DFT results

compound, space group, case, method, result
FeMoBaP2, #119, "(100) facet, 7.7 Å film", mTASK, density of states within about 0.2 eV of the Fermi level 0.286 states/eV per atom; spin polarisation near the Fermi level -4.68 %; largest spin moment on one atom 2.787 μB
PdAg3, P63/mmc, "Li substituting for Ag, 1 in 18", HSE06, density of states within about 0.4 eV of the Fermi level 0.225 states/eV per atom